Computed values

wurtzite-structure AlN containing 8.33 at.% magnesium and 8.33 at.% hafnium relative to total cations, stress-free, one quasi-random Al40Mg4Hf4N48 cell, uniform polarization reversal through the layered hexagonal structure; HSE06 on r2SCAN+rVV10 geometries (remark: not checked against measurements); ferroelectric switching barrier 148.0 meV per formula unit
Y- and F-doped o-ZrO₂ (Pca2₁), Y on 6.25% of cation sites and F on 3.12% of anion sites, stress-free, one quasi-random Zr30Y2O62F2 cell, lowest unconstrained path found for polarization reversal in 32 formula units; DFT-LDA (remark: not checked against measurements; its saddle is one of uniform reversal); ferroelectric switching barrier 35.9 meV per formula unit
calcium-doped Hf₀.₅Zr₀.₅O₂ in the polar Pca2_1 phase, Ca on 3.12% of cation sites with compensating V_O on 1.56% of O sites, (001) film at +2% biaxial strain, one quasi-random Zr16Hf15CaO63 cell, uniform polarization reversal through the tetragonal structure; HSE06 on r2SCAN+rVV10 geometries (remark: not checked against measurements; the tetragonal structure is no minimum here, so the path may pass by others); ferroelectric switching barrier 49.6 meV per formula unit
polar orthorhombic (Pca21) Hf₀.₅Zr₀.₅O₂ with Ce on 9.38% of the cation sites, stress-free, one quasi-random Zr15Hf14Ce3O64 cell, uniform polarization reversal with the polar and spacer layers swapping roles; r2SCAN meta-GGA (remark: not checked against measurements; another path to the same state is lower); ferroelectric switching barrier 58.7 meV per formula unit
magnesium-doped Hf₀.₅Zr₀.₅O₂ in the polar Pca2_1 phase, Mg on 3.12% of cation sites with compensating V_O on 1.56% of O sites, (111) film at 0% biaxial strain, one quasi-random Zr16Hf15MgO63 cell, uniform polarization reversal through the tetragonal structure; r2SCAN meta-GGA (remark: not checked against measurements); ferroelectric switching barrier 49.1 meV per formula unit; relative energy of the reversed state (initial state = 0, dopants not redistributed) 10.6 meV per formula unit; half the switched polarization along c 47.8 μC cm⁻²
polar orthorhombic (Pca21) HfO2 with Sr on 3.12% of the cation sites and compensating vacancies on 1.56% of the O sites, (111) film at -3% biaxial strain, one quasi-random Hf31SrO63 cell, uniform polarization reversal with the polar and spacer layers swapping roles; r2SCAN+rVV10 (remark: not checked against measurements); ferroelectric switching barrier 51.4 meV per formula unit; relative energy of the reversed state (initial state = 0, dopants not redistributed) 40.9 meV per formula unit; half the switched polarization along c 53.3 μC cm⁻²; projection of the spontaneous electric polarisation onto the film normal 32.1 μC cm⁻²
indium-doped ZrO₂ in the polar Pca2_1 phase, In on 6.25% of cation sites with compensating V_O on 1.56% of O sites, stress-free, one quasi-random Zr30In2O63 cell, uniform polarization reversal with the polar and spacer layers swapping roles; r2SCAN meta-GGA (remark: not checked against measurements); ferroelectric switching barrier 34.8 meV per formula unit; relative energy of the reversed state (initial state = 0, dopants not redistributed) 9.3 meV per formula unit; half the switched polarization along c 47.7 μC cm⁻²
wurtzite Zn₀.₆₇Mg₀.₃₃O:Ti with 2.08% cation-site substitution and 2.08% of cation sites vacant for charge compensation, stress-free, one quasi-random Zn30Mg16TiO48 cell, uniform polarization reversal through the layered hexagonal structure; HSE06 on r2SCAN+rVV10 geometries (remark: not checked against measurements); ferroelectric switching barrier 48.2 meV per formula unit
polar orthorhombic (Pca21) ZrO₂ with Ge on 9.38% of the cation sites, stress-free, one quasi-random Zr29Ge3O64 cell, uniform polarization reversal with the polar and spacer layers swapping roles; DFT-LDA (remark: not checked against measurements; the polar phase is strongly distorted); ferroelectric switching barrier 5.0 meV per formula unit; relative energy of the reversed state (initial state = 0, dopants not redistributed) -0.8 meV per formula unit; half the switched polarization along c 41.4 μC cm⁻²
Pca2_1 ZrO₂:Ce (6.25% of cation sites) with the dopants placed in successive adjacent cation planes perpendicular to the polar phase's c axis, stress-free, Zr30Ce2O64 cell, uniform polarization reversal with the polar and spacer layers swapping roles; DFT-LDA (remark: not checked against measurements); ferroelectric switching barrier 24.1 meV per formula unit; relative energy of the reversed state (initial state = 0, dopants not redistributed) -0.9 meV per formula unit; half the switched polarization along c 53.0 μC cm⁻²
wurtzite Al₀.₇₅Sc₀.₂₅N alloyed with La at 8.33% of the cation sites, (0001) film at +3% biaxial strain, one quasi-random Al32Sc12La4N48 cell, uniform polarization reversal through the layered hexagonal structure; DFT (PBEsol) (remark: not checked against measurements); ferroelectric switching barrier 136.7 meV per formula unit; relative energy of the reversed state (initial state = 0, dopants not redistributed) 23.5 meV per formula unit; half the switched polarization along c 89.1 μC cm⁻²
polar orthorhombic (Pca21) ZrO2 with uncompensated vacancies on 4.69% of the O sites, stress-free, Zr32O61 cell, uniform polarization reversal with oxygen crossing the cation planes, through Pbcm; DFT (PBEsol) (remark: not checked against measurements); ferroelectric switching barrier 101.0 meV per formula unit; relative energy of the reversed state (initial state = 0, dopants not redistributed) 2.3 meV per formula unit; half the switched polarization along c 62.9 μC cm⁻²
yttrium- and cerium-doped Pca2_1 Hf₀.₅Zr₀.₅O₂ with the two dopants on 6.25% and 3.12% of the cation sites respectively and 1.56% of the O sites vacant for charge compensation, stress-free, one quasi-random Zr15Hf14Y2CeO63 cell, uniform polarization reversal with oxygen crossing the cation planes, through Pbcm; HSE06 on r2SCAN+rVV10 geometries (remark: not checked against measurements); ferroelectric switching barrier 172.0 meV per formula unit
scandium-doped ZrO₂ in the polar Pca2_1 phase, Sc on 6.25% of cation sites with compensating V_O on 1.56% of O sites, (111) film at +1% biaxial strain, one quasi-random Zr30Sc2O63 cell, uniform polarization reversal with the polar and spacer layers swapping roles; DFT (PBEsol) (remark: not checked against measurements); ferroelectric switching barrier 28.9 meV per formula unit; relative energy of the reversed state (initial state = 0, dopants not redistributed) 10.0 meV per formula unit; half the switched polarization along c 47.3 μC cm⁻²
polar orthorhombic (Pca21) ZrO₂ with Sn on 6.25% of the cation sites, stress-free, one quasi-random Zr30Sn2O64 cell, uniform polarization reversal with oxygen crossing the cation planes, through Pbcm; r2SCAN+rVV10 (remark: not checked against measurements); ferroelectric switching barrier 129.5 meV per formula unit; relative energy of the reversed state (initial state = 0, dopants not redistributed) 0.2 meV per formula unit; half the switched polarization along c 68.5 μC cm⁻²
lanthanum- and scandium-doped Pca2_1 HfO₂ with the two dopants on 6.25% and 6.25% of the cation sites respectively and 3.12% of the O sites vacant for charge compensation, stress-free, one quasi-random Hf28La2Sc2O62 cell, uniform polarization reversal with the polar and spacer layers swapping roles; DFT (PBEsol) (remark: not checked against measurements); ferroelectric switching barrier 55.7 meV per formula unit; relative energy of the reversed state (initial state = 0, dopants not redistributed) 20.7 meV per formula unit; half the switched polarization along c 44.2 μC cm⁻²
Sc,Ta-codoped polar orthorhombic Hf₀.₅Zr₀.₅O₂ (Pca2₁) with 6.25% Sc and 6.25% Ta on the cation sites, stress-free, one quasi-random Hf14Zr14Sc2Ta2O64 cell, uniform polarization reversal with the polar and spacer layers swapping roles; r2SCAN+rVV10 (remark: not checked against measurements; another path to the same state is lower); ferroelectric switching barrier 87.5 meV per formula unit
wurtzite GaN alloyed with Y at 8.33% of the cation sites, (0001) film at -1% biaxial strain, one quasi-random Ga44Y4N48 cell, uniform polarization reversal through the layered hexagonal structure; DFT (PBEsol) (remark: not checked against measurements); ferroelectric switching barrier 525.6 meV per formula unit; relative energy of the reversed state (initial state = 0, dopants not redistributed) 0.3 meV per formula unit
polar orthorhombic (Pca21) ZrO2 with Ga on 6.25% of the cation sites and Nb on 6.25% of the cation sites, stress-free, one quasi-random Zr28Ga2Nb2O64 cell, uniform polarization reversal through the tetragonal structure; r2SCAN+rVV10 (remark: not checked against measurements); ferroelectric switching barrier 20.5 meV per formula unit; relative energy of the reversed state (initial state = 0, dopants not redistributed) 3.0 meV per formula unit; half the switched polarization along c 48.8 μC cm⁻²
Nb- and N-doped o-HfO₂ (Pca2₁), Nb on 6.25% of cation sites and N on 3.12% of anion sites, stress-free, one quasi-random Hf30Nb2O62N2 cell, uniform polarization reversal with the polar and spacer layers swapping roles; r2SCAN meta-GGA (remark: not checked against measurements); ferroelectric switching barrier 53.7 meV per formula unit; relative energy of the reversed state (initial state = 0, dopants not redistributed) 0.6 meV per formula unit; half the switched polarization along c 52.7 μC cm⁻²
bismuth-doped ZrO₂ in the polar Pca2_1 phase, Bi on 12.5% of cation sites with compensating V_O on 3.12% of O sites, stress-free, one quasi-random Zr28Bi4O62 cell, lowest unconstrained path found for polarization reversal in 32 formula units; DFT (PBEsol) (remark: not checked against measurements); ferroelectric switching barrier 59.4 meV per formula unit
wurtzite ZnO alloyed with Ca at 25% of the cation sites, stress-free, one quasi-random Zn36Ca12O48 cell, uniform polarization reversal through the layered hexagonal structure; r2SCAN+rVV10 (remark: not checked against measurements); ferroelectric switching barrier 71.0 meV per formula unit; relative energy of the reversed state (initial state = 0, dopants not redistributed) 5.2 meV per formula unit; half the switched polarization along c 69.7 μC cm⁻²
wurtzite ZnO alloyed with Ca at 50% of the cation sites, stress-free, one quasi-random Zn24Ca24O48 cell, lowest unconstrained path found for polarization reversal in 48 formula units; DFT-LDA (remark: not checked against measurements); ferroelectric switching barrier 12.1 meV per formula unit
wurtzite Al₀.₈₃Sc₀.₁₇N alloyed with La at 8.33% of the cation sites, stress-free, one quasi-random Al36Sc8La4N48 cell, uniform polarization reversal through the layered hexagonal structure; r2SCAN meta-GGA (remark: not checked against measurements); ferroelectric switching barrier 218.3 meV per formula unit; relative energy of the reversed state (initial state = 0, dopants not redistributed) 6.3 meV per formula unit; half the switched polarization along c 116.2 μC cm⁻²